Relaxed structures from a DFT study of cyclo[CCCH2CH2CCHCH2CH2] adsorbed on Ir(100)

They can include metastable forms and reference structures, such as a clean host or a free molecule. Learned potentials proposed many of the starting structures, and made any amorphous part.

A slab (C8H9Ir80), relaxed in rev-vdW-DF2 with the first 48 atoms held:
97
Lattice="10.9144 0 0 0 10.9144 0 0 0 25" pbc="T T F"
Ir 0 0 6
Ir 2.729 0 6
Ir 5.457 0 6
Ir 8.186 0 6
Ir 0 2.729 6
Ir 2.729 2.729 6
Ir 5.457 2.729 6
Ir 8.186 2.729 6
Ir 0 5.457 6
Ir 2.729 5.457 6
Ir 5.457 5.457 6
Ir 8.186 5.457 6
Ir 0 8.186 6
Ir 2.729 8.186 6
Ir 5.457 8.186 6
Ir 8.186 8.186 6
Ir 1.364 1.364 7.929
Ir 4.093 1.364 7.929
Ir 6.822 1.364 7.929
Ir 9.55 1.364 7.929
Ir 1.364 4.093 7.929
Ir 4.093 4.093 7.929
Ir 6.822 4.093 7.929
Ir 9.55 4.093 7.929
Ir 1.364 6.822 7.929
Ir 4.093 6.822 7.929
Ir 6.822 6.822 7.929
Ir 9.55 6.822 7.929
Ir 1.364 9.55 7.929
Ir 4.093 9.55 7.929
Ir 6.822 9.55 7.929
Ir 9.55 9.55 7.929
Ir 0 0 9.859
Ir 2.729 0 9.859
Ir 5.457 0 9.859
Ir 8.186 0 9.859
Ir 0 2.729 9.859
Ir 2.729 2.729 9.859
Ir 5.457 2.729 9.859
Ir 8.186 2.729 9.859
Ir 0 5.457 9.859
Ir 2.729 5.457 9.859
Ir 5.457 5.457 9.859
Ir 8.186 5.457 9.859
Ir 0 8.186 9.859
Ir 2.729 8.186 9.859
Ir 5.457 8.186 9.859
Ir 8.186 8.186 9.859
Ir 1.362 1.36 11.802
Ir 4.097 1.359 11.809
Ir 6.819 1.364 11.802
Ir 9.55 1.366 11.81
Ir 1.367 4.091 11.798
Ir 4.092 4.095 11.802
Ir 6.829 4.106 11.817
Ir 9.548 4.094 11.811
Ir 1.361 6.827 11.817
Ir 4.085 6.823 11.816
Ir 6.809 6.827 11.819
Ir 9.539 6.829 11.847
Ir 1.358 9.543 11.824
Ir 4.092 9.543 11.819
Ir 6.832 9.539 11.832
Ir 9.556 9.555 11.833
Ir 0.018 0.03 13.635
Ir 2.715 0.006 13.631
Ir 5.41 0.047 13.643
Ir 0.002 2.728 13.63
Ir 2.727 2.728 13.628
Ir 5.452 2.744 13.63
Ir 8.186 2.716 13.631
Ir 0.04 5.422 13.621
Ir 5.434 5.446 13.636
Ir 8.158 5.412 13.649
Ir 2.735 5.451 13.633
Ir 2.726 8.185 13.646
Ir 8.142 0.032 13.686
Ir 0.034 8.159 13.738
Ir 5.441 8.217 13.699
Ir 8.199 8.153 13.908
C 6.627 8.733 15.284
C 7.579 9.807 15.276
C 9.76 8.155 15.399
H 9.288 6.045 15.517
C 8.856 7.06 15.697
H 10.544 10.077 15.97
H 5.734 7.079 16.31
C 9.809 9.344 16.355
C 6.509 7.832 16.51
C 8.438 10.053 16.514
H 8.604 0.219 16.635
C 7.844 7.101 16.843
H 7.611 6.065 17.125
H 10.191 9 17.333
H 6.157 8.424 17.373
H 7.91 9.707 17.416
H 8.329 7.563 17.72

A slab (C8H9Ir80), relaxed in rev-vdW-DF2 with the first 48 atoms held:
97
Lattice="10.9144 0 0 0 10.9144 0 0 0 25" pbc="T T F"
Ir 0 0 6
Ir 2.729 0 6
Ir 5.457 0 6
Ir 8.186 0 6
Ir 0 2.729 6
Ir 2.729 2.729 6
Ir 5.457 2.729 6
Ir 8.186 2.729 6
Ir 0 5.457 6
Ir 2.729 5.457 6
Ir 5.457 5.457 6
Ir 8.186 5.457 6
Ir 0 8.186 6
Ir 2.729 8.186 6
Ir 5.457 8.186 6
Ir 8.186 8.186 6
Ir 1.364 1.364 7.929
Ir 4.093 1.364 7.929
Ir 6.822 1.364 7.929
Ir 9.55 1.364 7.929
Ir 1.364 4.093 7.929
Ir 4.093 4.093 7.929
Ir 6.822 4.093 7.929
Ir 9.55 4.093 7.929
Ir 1.364 6.822 7.929
Ir 4.093 6.822 7.929
Ir 6.822 6.822 7.929
Ir 9.55 6.822 7.929
Ir 1.364 9.55 7.929
Ir 4.093 9.55 7.929
Ir 6.822 9.55 7.929
Ir 9.55 9.55 7.929
Ir 0 0 9.859
Ir 2.729 0 9.859
Ir 5.457 0 9.859
Ir 8.186 0 9.859
Ir 0 2.729 9.859
Ir 2.729 2.729 9.859
Ir 5.457 2.729 9.859
Ir 8.186 2.729 9.859
Ir 0 5.457 9.859
Ir 2.729 5.457 9.859
Ir 5.457 5.457 9.859
Ir 8.186 5.457 9.859
Ir 0 8.186 9.859
Ir 2.729 8.186 9.859
Ir 5.457 8.186 9.859
Ir 8.186 8.186 9.859
Ir 1.364 1.375 11.799
Ir 4.103 1.381 11.804
Ir 6.826 1.369 11.806
Ir 9.554 1.369 11.821
Ir 1.368 4.092 11.837
Ir 4.09 4.098 11.829
Ir 6.823 4.096 11.809
Ir 9.553 4.093 11.823
Ir 1.375 6.823 11.845
Ir 4.086 6.819 11.836
Ir 6.821 6.816 11.808
Ir 9.569 6.829 11.836
Ir 1.354 9.532 11.804
Ir 4.096 9.536 11.81
Ir 6.817 9.544 11.805
Ir 9.537 9.547 11.808
Ir 5.47 0.001 13.621
Ir 5.474 2.728 13.637
Ir 8.175 2.728 13.639
Ir 5.463 5.456 13.64
Ir 8.18 5.452 13.64
Ir 5.461 8.19 13.64
Ir 8.158 8.187 13.632
Ir 8.174 10.913 13.629
Ir 2.714 0.001 13.662
Ir 0.005 2.698 13.721
Ir 2.745 2.71 13.722
Ir 10.911 5.431 13.651
Ir 2.737 5.46 13.664
Ir 10.863 8.132 13.704
Ir 0.002 10.903 13.717
Ir 2.725 8.234 13.755
C 2.139 1.345 15.207
C 0.674 1.389 15.21
C 2.142 9.625 15.243
C 0.642 9.677 15.376
H 0.22 8.547 15.471
H 4.006 9.853 16.297
C 2.9 0.842 16.43
H 3.93 1.225 16.4
H 9.785 1.306 16.377
C 2.959 10.163 16.416
C 10.834 0.992 16.463
C 10.892 10.341 16.605
H 9.864 9.957 16.677
H 2.437 1.204 17.364
H 0.343 1.484 17.355
H 2.598 9.756 17.376
H 0.501 10.048 17.531

A slab (C8H9Ir80), relaxed in rev-vdW-DF2 with the first 48 atoms held:
97
Lattice="10.9144 0 0 0 10.9144 0 0 0 25" pbc="T T F"
Ir 0 0 6
Ir 2.729 0 6
Ir 5.457 0 6
Ir 8.186 0 6
Ir 0 2.729 6
Ir 2.729 2.729 6
Ir 5.457 2.729 6
Ir 8.186 2.729 6
Ir 0 5.457 6
Ir 2.729 5.457 6
Ir 5.457 5.457 6
Ir 8.186 5.457 6
Ir 0 8.186 6
Ir 2.729 8.186 6
Ir 5.457 8.186 6
Ir 8.186 8.186 6
Ir 1.364 1.364 7.929
Ir 4.093 1.364 7.929
Ir 6.822 1.364 7.929
Ir 9.55 1.364 7.929
Ir 1.364 4.093 7.929
Ir 4.093 4.093 7.929
Ir 6.822 4.093 7.929
Ir 9.55 4.093 7.929
Ir 1.364 6.822 7.929
Ir 4.093 6.822 7.929
Ir 6.822 6.822 7.929
Ir 9.55 6.822 7.929
Ir 1.364 9.55 7.929
Ir 4.093 9.55 7.929
Ir 6.822 9.55 7.929
Ir 9.55 9.55 7.929
Ir 0 0 9.859
Ir 2.729 0 9.859
Ir 5.457 0 9.859
Ir 8.186 0 9.859
Ir 0 2.729 9.859
Ir 2.729 2.729 9.859
Ir 5.457 2.729 9.859
Ir 8.186 2.729 9.859
Ir 0 5.457 9.859
Ir 2.729 5.457 9.859
Ir 5.457 5.457 9.859
Ir 8.186 5.457 9.859
Ir 0 8.186 9.859
Ir 2.729 8.186 9.859
Ir 5.457 8.186 9.859
Ir 8.186 8.186 9.859
Ir 1.365 1.364 11.818
Ir 4.09 1.358 11.808
Ir 6.823 1.362 11.806
Ir 9.552 1.372 11.815
Ir 1.361 4.087 11.816
Ir 4.096 4.092 11.799
Ir 6.827 4.097 11.804
Ir 9.555 4.095 11.824
Ir 1.373 6.82 11.815
Ir 4.093 6.838 11.83
Ir 6.823 6.827 11.825
Ir 9.539 6.816 11.821
Ir 4.087 9.541 11.834
Ir 6.818 9.548 11.818
Ir 1.365 9.553 11.829
Ir 9.533 9.561 11.806
Ir 2.739 0.007 13.642
Ir 5.445 0.005 13.635
Ir 8.146 0.051 13.638
Ir 0.002 2.723 13.644
Ir 2.736 2.713 13.632
Ir 5.46 2.73 13.629
Ir 8.184 2.746 13.633
Ir 2.783 5.408 13.62
Ir 8.173 5.446 13.641
Ir 5.469 5.454 13.631
Ir 10.881 0.005 13.69
Ir 0.077 5.457 13.717
Ir 2.693 8.148 13.728
Ir 5.47 8.187 13.656
Ir 8.175 8.239 13.727
Ir 0.004 8.13 13.753
C 10.543 9.647 15.245
C 0.457 6.774 15.28
C 9.454 8.707 15.279
C 1.757 7.449 15.619
H 2.535 6.745 15.982
H 9.703 5.714 16.128
H 1.277 10.644 16.151
C 10.31 6.6 16.378
C 0.642 9.774 16.382
C 9.352 7.817 16.514
H 8.32 7.461 16.64
C 1.587 8.56 16.676
H 2.585 8.964 16.902
H 10.806 6.378 17.338
H 0.097 10.034 17.307
H 9.603 8.412 17.408
H 1.245 8.064 17.603
